A cadmium substitutional on tin in Au5Sn [R32, no. 155] (substituted fraction x = 1/4) was studied in r²SCAN (remark: doubtful), where its density of states within about 0.4 eV of the Fermi level equals 0.305 states/eV per atom.